First-principles data

DFT-r2SCAN run on Al₃Zn (Cmmm, No. 65) finished: intensity reflection coefficient at 450 nm = 88 %, intensity reflection coefficient at 550 nm = 87 %, intensity reflection coefficient at 633 nm = 83 %, intensity reflection coefficient at 650 nm = 82 %